First-principles data

HSE gives MoBa₂O₅ (space group Pnma, orthorhombic) a theoretical minimum vertical gap between the valence and conduction bands of 3.52 eV.
r²SCANh gives Mg2Mo3O8 (space group P63mc) a theoretical bandgap energy of 2.8 eV.
G₀W₀@r²SCAN (with r²SCAN's spin-orbit coupling added) predicts that BeZnTe₂ (space group Pna2₁, orthorhombic) has a smallest direct bandgap in single-shot GW (G₀W₀) with spin–orbit effects of 2.92 eV and a smallest vertical gap minus band gap by single-shot GW including spin-orbit effects of 0.00 eV.
r²SCAN predicts that Ti3AlC (space group Pm-3m) has a net spin moment of 0.0 μB per atom.